Calculated properties

[DFT (PBEsol)] Sr2NiO3F in P4/nmm, #129: elastic constant C13 = 72.63 GPa, elastic constant C33 = 177.3 GPa, elastic constant C44 = 43.05 GPa, max. atomic spin moment ms = 0.643 μ_B, ν_VRH = 0.296, polycrystalline longitudinal sound velocity = 5.817 km/s
[PBEsol+DMFT] B2 MnPd, -1.2% biaxial strain in the (001) plane (remark: not the ground state): computed E_gap = 0.00 eV [observed: unstrained MnPd (P4/mmm): band gap = 0 eV (metallic, no gap)]
[optPBE-vdW] ZnRhF6 in R-3, #148: computed E_gap = 0.00 eV
[v2-sregTM] Ni2Ge3Si in Aem2, at 1.5 GPa: computed E_gap = 0.00 eV
[PET-OMAD-S (machine-learned potential)] Ba3Cu6SiGe2 in C2/c, #15: bulk elastic modulus = 55 GPa
[TASK] Mg2Cd8S6TeSe3 in Pm, #6, at 4 GPa: directional harmonic mean hole mass ⟨1/mh*⟩⁻¹ = 0.621 m₀
[DFT (PBEsol)] MgZrTe2 in P63/mmc, #194: bulk elastic modulus = 69 GPa
[MS-PBEl] CoPd7Pt in Imm2, #44, spins ferromagnetic: computed E_gap = 0.00 eV
[rMS-RPBEl] CdZrO3 in R-3, #148, on the lattice of NiZrO3: computed minimum direct band gap = 4.319 eV
[DFT-LDA] NO2 in P-1, #2, at 4.5 GPa: computed E_gap = 2.15 eV
[HSEsol] PbCN2 in P63/mmc, on the lattice of SnCN2: computed E_gap = 0.98 eV
[DFT (PBEsol)] ZnGaAlS4 in I-4, #82, -2.4% biaxial strain in the (001) plane: strain energy Es = 5.576 meV atom⁻¹, direction-averaged in-plane stress σip (positive for tension) = -1.796 GPa